{"formula": "NiAs-type nickel monoantimonide", "xc": "GGA-PBE", "electronic density of states near the Fermi level (within about 0.2 eV) [states/eV per atom]": 0.502}